DFT results

Within r2SCAN+rVV10+SOC, a neutral Cl antisite on the Ge site (ClGe) in a sheet of Y2GeCl2 (45-atom supercell, referenced to the pure elements) (remark: doubtful: it includes the strain energy of another functional's geometry) is found to have an E_f of -1.22 eV. Within OFR2, a neutral In interstitial in Au12In3Bi (Amm2) (32-atom cell) is found to have a near-Fermi-level density of states (DOS, window half-width ≈ 0.4 eV) of 0.283 states/eV per atom. Within r2SCAN, neutral interstitial B (B_{i}) in Mg2RuPt9 (P4/mmm) (24-atom supercell, referenced to the pure elements) (remark: doubtful) is found to have an E_f of 0.11 eV. Hf5Mn4Ru (P4/mmm) was studied in MACE-MPA-0 (machine-learned potential), where its single-crystal elastic constant C44 equals 72.03 GPa, its Poisson's ratio from the Hill-averaged bulk and shear moduli equals 0.255, its polycrystalline P-wave velocity equals 4.471 km/s, its vt (polycrystal) equals 2.563 km/s and its Debye temperature from elastic constants equals 335.3 K. Within PBEsol+DMFT, a neutral Si-site vacancy (v_{Si}) (next to 1 Co, 3 Ni and 6 Si) in V2CoNi2Si4 (P3m1) (periodic cell with 36 atoms) is found to have a largest long-lived d-shell local moment in the paramagnetic state of 1.294 μ_B and a largest instantaneous d-electron local moment of 2.253 μ_B. Within HISS, the (100) surface of Cs2SnBrI3 (Immm) (11.5 Å film) is found to have a calculated direct band gap of 1.996 eV. Within PBEsol, a neutral P antisite on the As site (PAs) (site 1 of 3) in Ga8PAs7 (Fmm2) (32-atom supercell, referenced to the pure elements) is found to have an E_f of -0.14 eV. Within HSE06, Sb substituting for Se in a sheet of Ga4TeSeS2 (1 in 4) is found to have a calculated widest band gap in the vicinity of the Fermi level of 1.413 eV, a calculated E_gap (HOMO-LUMO) of 0.771 eV, a total magnetic moment per cell of 1 μ_B and a maximum spin magnetic moment on a single atom of 0.358 μ_B. Within PBEsol, the (10-10) face of Ti5Ta (P-62m) (4.3 Å thick film) (remark: doubtful: the cells may differ in a second way, such as a distortion that only some of them made, so their differences needn't come from the stated change) is found to have a surface formation energy of 1.95 J m-2. A neutral Ti-on-Ta antisite in TiTaAlN (P-6m2) (32-atom cell) was studied in HSE06, where its near-Fermi-level density of states (DOS, window half-width ≈ 0.4 eV) equals 0.325 states/eV per atom. Within HISS, the (001) face of LiRuO3 (Pnma) (10.0 Å thick film) (remark: doubtful) is found to have a conduction band minimum below the vacuum level of 5.71 eV. H2Pb3O3I2 (P-1) was studied in r2SCAN, where its unit-cell parameter a equals 6.028 angstrom, its b equals 7.447 angstrom and its c equals 12.37 angstrom. Hf3Zr3FeSn2 (P-62m) was studied in PBEsol, where its formation energy from the elements equals -0.39 eV atom⁻¹. A neutral Au-site vacancy (VAu) in Ta3Au2 (I4/mmm) (25-atom simulation cell, Ta-rich chemical potentials) was studied in MACE-MPA-0 (machine-learned potential), where its E_f equals 1.38 eV. A Ca atom occupying a La lattice site (CaLa) in La4Rh (I41/amd) (1 in every 24 substituted) was studied in PBEsol, where its near-Fermi-level density of states (DOS, window half-width ≈ 0.4 eV) equals 1.257 states/eV per atom. Within HSE06+D3(BJ), a neutral Zr antisite on the I site (ZrI) in ZrIBr2 (Amm2) (periodic cell with 32 atoms) is found to have a calculated widest band gap in the vicinity of the Fermi level of 0.235 eV and a calculated E_gap (HOMO-LUMO) of 0.000 eV. A neutral Ti vacancy in Zr2TiS6 (P-3m1) (36-atom cell) was studied in r2SCAN (remark: doubtful: the moment doesn't fit the electron count, so bands are partly filled on this k-mesh), where its total magnetic moment per cell equals 0.667 μ_B and its maximum spin magnetic moment on a single atom equals 0.127 μ_B. Within PBEsol, the (110) surface of La4AgIn (P4/mmm) (5.5 Å film) is found to have a work function of 3.29 eV. A F atom occupying a C lattice site (FC) (site 3 of 5) in HfZr3MoC5 (R3m) (1 in every 15 substituted) was studied in PBEsol, where its near-Fermi-level density of states (DOS, window half-width ≈ 0.4 eV) equals 0.273 states/eV per atom. Within optB86b-vdW, a neutral S-on-W antisite (6-fold site) in a sheet of WSTe (36-atom cell) is found to have a calculated widest band gap in the vicinity of the Fermi level of 0.536 eV and a calculated E_gap (HOMO-LUMO) of 0.536 eV. Nb substituting for Pt in L12 PtNi3 (Pm-3m) (1 in 8) was studied in PBEsol, where its near-Fermi-level density of states (DOS, window half-width ≈ 0.4 eV) equals 1.537 states/eV per atom, its spin polarization near the Fermi level equals -37.34 %, its total magnetic moment per cell equals 12.82 μ_B and its maximum spin magnetic moment on a single atom equals 0.556 μ_B. Within PBEsol+DMFT, an Ag atom occupying a Ge lattice site (AgGe) in Mn3Ge (P63/mmc) (16.7% Ag doping) is found to have a largest long-lived d-shell local moment in the paramagnetic state of 1.556 μ_B and a largest instantaneous d-electron local moment of 2.445 μ_B. Within HSE06, Cs4KRb3Hg4Te4 (P222) is found to have a formation energy from the elements of -0.83 eV atom⁻¹. Within MACE-MPA-0 (machine-learned potential), LaFeSi2 (R-3m) is found to have an average volume per atom of 18.4 Å^3/atom.